When the etch step (*Si)3SiH + H2O(g) + H2O(g) → (*Si)3Si(OH) + H2(g) + H2O(g) (H2O replacing H, with a second H2O as the proton's relay) on Si(111) with a full layer of H, one on each top Si atom (1.15 nm² surface cell) is calculated with ωB97M-V//r²SCAN+rVV10 (remark: not checked against measurements), the E_ads of both molecules together before reaction (negative if bound) is -0.48 eV, the ΔEr from isolated reactants to desorbed products is -0.54 eV, the reaction energy before product desorption, relative to the separated reactants is -0.86 eV and the E_des,total (both gaseous products) is 0.32 eV.
We ran PBEsol (partly with r²SCAN force constants) + T-matrix and Boltzmann transport on Sb incorporated on the Sn sublattice in rutile SnO₂ (BTE-RTA, T = 300 K, q = +1, n_def = 1e20 cm⁻³, carrier-phonon scattering not included) (remark: the same calculation in r2SCAN missed its lab check on dopants that give free carriers; the defect's scattering is probably a little low) and found that its phonon frequency f_50 at 50% of the accumulated κph is 2.9 THz and its MFP at the 50% point of the phonon thermal conductivity accumulation function is 66 nm.
When an O atom (bonded to H and C; donating an H bond to N) of intact adsorbed acetic acid on clean (101̄0) surface of AlN (θ = 1.08 nm⁻²) is calculated with r²SCAN on r²SCAN+rVV10 geometries (remark: at best metastable, as a reacted form is lower), the Bader charge on O in the ground state is -1.24 e, the O Bader charge (core-hole state, incl. hole charge) is -0.77 e and the screening electrons gained by the adsorbate with the core hole (Bader count, which overstates charge transfer) is 0.30.
When gaseous VO(OH)3⁺ (doublet, cation of: trihydroxooxovanadium) is calculated with ωB97X-D3(BJ), the minimum Hirshfeld spin population ρs of an individual OH ligand is 0.00 and the highest Hirshfeld spin population ρ_spin on a single OH ligand is 0.93.
We ran r²SCAN+rVV10 on tetragonal (P42/nmc) HfO2 (clamped to the polar phase's (011) plane at -1% biaxial strain, in its own lowest orientation) (remark: the tetragonal cell is distorted, and is tetragonal only on average) and found that its mass density is 10.416 g/cc and its effective infrared-active mode frequency is 276 cm⁻¹.
We ran r²SCAN+rVV10 on a surface Ru atom (bonded to 9 Ru, and to 2 C and Ru of the adsorbate; 0.2 Å above the adsorbate-free surface's top heavy atom; one of 2 alike) beside intact adsorbed tricarbonyl(1,3-cyclohexadiene)ruthenium on clean Ru(0001) surface (θ = 0.99 nm⁻²) (remark: at best metastable, as a reacted form is lower) and found that its length of the shortest ruthenium–ruthenium bond is 2.68 Å, its Ru-Ru bond length (max) is 2.79 Å, its shortest Ru(surface)–C(adsorbate) bond length is 2.25 Å, its longest Ru–C bond length to the adsorbate is 2.35 Å and its Ru–Ru bond distance to the adsorbed species is 2.77 Å.
When Mg on B's site in Al7BN8 in Cm (an ordered alloy) is calculated with DD-RSH-CAM, the closest magnesium–nitrogen distance, charge state 0 is 2.02 Å, the Mg displacement from the ideal lattice site, charge state 0 is 0.24 Å, the closest magnesium–nitrogen distance, charge state -1 is 2.06 Å and the Mg displacement from the ideal lattice site, charge state -1 is 0.10 Å.
When the gas-phase ion-pair formation e⁻ + Ta(NtBu)(NH2)2 → Ta(NtBu)(NH2)⁺ + NH2⁻ + e⁻ is calculated with r²SCAN-D4//ωB97X-D3(BJ) (remark: not checked against measurements), the Eth (thermochemical, 0 K) is 10.12 eV.